Computed values

Task: estimate the r²SCAN result for the (11$\bar{2}$0) face of ordered In$_{0.75}$Ga$_{0.25}$As$_{0.25}$Sb$_{0.75}$ in R3m, no. 160 (t$_{film}$ = 4.5 Å).
Answer: surface energy σ 0.4 J/m^2

Task: estimate the EAM (force field) result for the (101) face of CoFe$_4$Zr$_5$ in P4/mmm, no. 123 (t$_{film}$ = 9.2 Å).
Answer: surface energy σ 2.6 J/m^2

Q: What does PBEsol give for the (11$\bar{2}$0) face of WHfN in P3m1, no. 156 (t$_{film}$ = 6.2 Å)?
A: The surface energy σ is 2.7 J/m^2.

Task: estimate the r²SCAN result for the (11$\bar{2}$0) face of Ga$_4$Ni$_2$CoCa in R$\bar{3}$m, no. 166 (t$_{film}$ = 6.0 Å).
Answer: surface energy σ 1.3 J/m^2